Computed values

Cs₄ZnAs₂ [R3̄m] was studied in r2SCANh, where its V/N equals 45.9 Å^3/atom.

Within r²SCAN, Mg2SiGeP4 [I-4] is found to have a V/N of 21.4 Å^3/atom.